Calculated properties

[RPBE//rev-vdW-DF2] reaction W((CH3)3CN)2* → W((CH3)3CN)* + (CH3)3CN* on Si-terminated tetragonal WSi2(112) (remark: this method puts whole depositions too far uphill): energy change of the surface reaction, each species adsorbed on its own = -0.25 eV
[RPBE//r2SCAN+rVV10] otherwise hydrogen-covered silicon (001)-(2×1) surface, reaction Br* + H* → HBr(g) (recombinative desorption) at the two atoms of one dimer (Si-Br and Ge-H), 2.36 nm² slab cell (remark: not checked against measurements): reaction energy with products at infinite separation = 2.09 eV